First-principles data

DFT (PBEsol) gives a single Mo adatom on Cu(100) with both in-plane lattice constants reduced by 3% (remark: the same calculation in r2SCAN+rVV10 missed its lab check on metal adatoms) an atomic adsorption energy with respect to the isolated atom (negative means binding) of -3.129 eV.
r2SCAN+rVV10 gives W adatom (single) on W(110), top layer W_3Ti in composition (remark: this method missed its lab check on metal adatoms; the added element's arrangement is assumed) an atomic adsorption energy with respect to the isolated atom (negative means binding) of -6.904 eV.
r2SCAN+rVV10 gives a Ta monomer on Al(111) (remark: this method missed its lab check on metal adatoms) an atomic adsorption energy with respect to the isolated atom (negative means binding) of -4.298 eV.
RPBE gives a single Cu adatom on one layer of pseudomorphic W on Ru(0001) (remark: the same calculation in r2SCAN+rVV10 missed its lab check on metal adatoms; the added element's arrangement is assumed) an atomic adsorption energy with respect to the isolated atom (negative means binding) of -3.269 eV.
RPBE predicts that a single Mo adatom on Ta(110) with Pt in a quarter of its top layer (remark: the same calculation in r2SCAN+rVV10 missed its lab check on metal adatoms; the added element's arrangement is assumed) has an atomic adsorption energy with respect to the isolated atom (negative means binding) of -4.560 eV.
r2SCAN+rVV10 gives a single Cu adatom on Mg(0001) (remark: this method missed its lab check on metal adatoms) an atomic adsorption energy with respect to the isolated atom (negative means binding) of -2.733 eV.
r2SCAN+rVV10 gives a single Co adatom on Co(0001) with a quarter monolayer of C (remark: this method missed its lab check on metal adatoms; the added element's arrangement is assumed) an atomic adsorption energy with respect to the isolated atom (negative means binding) of -4.845 eV.
r2SCAN+rVV10 gives a Si monomer on Ni(111) (remark: not checked against measurements) an atomic adsorption energy with respect to the isolated atom (negative means binding) of -5.342 eV.